Crystal	Space group	Method	Density of states within about 0.2 eV of the Fermi level [states/eV per atom]
In2Al	C2/m	DFT-HSE06	0.392